1. 3C-SiC (F-43m), Hf on Si's site, neutral, 1e20 defects/cm³: r²SCAN + T-matrix and Boltzmann transport (remark: this method missed its lab check) mean defect scattering rate of 2 THz phonons 4.3 ns⁻¹, mean defect scattering rate of 3 THz phonons 120 ns⁻¹, mean defect scattering rate of 4 THz phonons 680 ns⁻¹, mean defect scattering rate of 6 THz phonons 91 ns⁻¹, mean defect scattering rate of 8 THz phonons 85 ns⁻¹, mean defect scattering rate of 12 THz phonons 67 ns⁻¹